PET-MAD-S 1.6 (machine-learned potential) predicts that Ti4Al3 in P6_3/m has a formation energy of -0.34 eV/atom.
r2SCAN gives Nb2V3Rh in P6_3/mmc a formation energy of -0.25 eV/atom.
SevenNet-l3i5 (machine-learned potential) predicts that LaRhSiN in P4/nmm has a formation energy of -1.22 eV/atom.
PET-OMat-S (machine-learned potential) predicts that ZrPd7As2 in I4/mmm has a formation energy of -0.55 eV/atom.
r2SCAN+rVV10 gives Zr3Ti3FeSe2 in P31m a formation energy of -0.68 eV/atom.
HSE06 predicts that WCr in P4/nmm (remark: doubtful: it includes the strain energy of another functional's geometry) has a formation energy of 0.59 eV/atom.
RPA@r2SCAN gives SnGeB4O6F4 in Cm a formation energy of -2.46 eV/atom.
HSE06 predicts that Cs2CuAuCl6 in I4/mmm has a formation energy of -1.21 eV/atom.
PBEsol gives LaLuO3 in Pnma a formation energy of -3.58 eV/atom.
PBEsol gives HfVMnSi2 in C2/m a formation energy of -0.55 eV/atom.
r2SCAN+D3(BJ) predicts that BiSb3P4S4 in P1 has a formation energy of -0.10 eV/atom.
HSE06 predicts that GeSbTe3 in R3m (remark: doubtful: it includes the strain energy of another functional's geometry) has a formation energy of -0.05 eV/atom.
rev-vdW-DF2 predicts that Bi2SSeTe in P2_1/m has a formation energy of -0.35 eV/atom.
PET-MAD-S 1.6 (machine-learned potential) gives Ba3Sr3Bi2SbCl3 in Cm a formation energy of -1.80 eV/atom.
PET-OMat-S (machine-learned potential) predicts that VFeP in Pnma has a formation energy of -0.81 eV/atom.
HSE06 predicts that Nb4V2Mo3 in P-3m1 (remark: doubtful: it includes the strain energy of another functional's geometry) has a formation energy of -0.05 eV/atom.
PET-OMat-S (machine-learned potential) predicts that La3Rh4Ga2 in C2/m has a formation energy of -0.77 eV/atom.
PET-OMat-S (machine-learned potential) predicts that Ru2Ni6SiGe3 in Pm has a formation energy of -0.32 eV/atom.
PET-MAD-S 1.6 (machine-learned potential) predicts that BaCaZn in C2/m has a formation energy of -0.12 eV/atom.
WC predicts that BaMgSnAs2 in Cmc21 (remark: doubtful: it includes the strain energy of another functional's geometry) has a formation energy of -0.75 eV/atom.
MACE-MPA-0 (machine-learned potential) gives KGdS2 in R-3m a formation energy of -1.89 eV/atom.
PET-OMat-S (machine-learned potential) gives MoCo5Pt6 in Immm a formation energy of -0.13 eV/atom.
HSE06 predicts that YTaIr2Sb2 in Pmn21 (remark: doubtful: it includes the strain energy of another functional's geometry) has a formation energy of -0.98 eV/atom.
vdW-DF3-opt2 predicts that a sheet of Sn2Te3 in Pnma (1 layer) has a formation energy of -0.05 eV/atom.
PBEsol+D3 gives K3Ag3As2 in R-3m a formation energy of -0.29 eV/atom.
rev-vdW-DF2 gives AlGa3Te2SSe in Cm a formation energy of -0.50 eV/atom.
MACE-MPA-0+D3(BJ) (machine-learned potential) gives AgSeSTaO7 in Ama2 a formation energy of -1.61 eV/atom.
PBEsol gives PtSbSe in P2_13 a formation energy of -0.45 eV/atom.
r2SCAN gives CsGaH4 in Pnma (remark: doubtful: two programs disagree under PBEsol) a formation energy of -0.28 eV/atom.
vdW-DF-cx predicts that BaZn in Pm-3m (remark: doubtful: it includes the strain energy of another functional's geometry) has a formation energy of -0.13 eV/atom.
MS2 gives LiRhSe2 in P-3m1 (remark: doubtful: it includes the strain energy of another functional's geometry) a formation energy of -0.84 eV/atom.
MACE-MPA-0 (machine-learned potential) gives Ba3InO in Pm-3m a formation energy of -1.25 eV/atom.